Calculated properties

crystal	space group	theory	average distance between Hg and its 6 nearest neighbours [Å]
CdHg$_{2}$Mg$_{2}$S$_{4}$Se	Imm2	DFT (r2SCAN)	2.759